When Ag(Ge) in GeSi3 [#115] (alloy with ordered site occupancies) is calculated with r²SCAN (remark: may be far off, from a poor partition), the Q_Bader(Ag), q = 0 is -0.48 e.
When Ag on W's site in 2H-WS2 [P63/mmc] is calculated with r2SCAN+rVV10, the Q_Bader(Ag), q = -2 is 0.41 e.